First-principles data

DFT-r2SCAN predicts that CsZnBP₂O₈ [P-1] has a maximum polar LO phonon wavenumber of 1233 cm^-1.

r²SCAN+rVV10 gives Tl₃AsS₃ [R3m] a heat of formation of -0.4 eV/atom.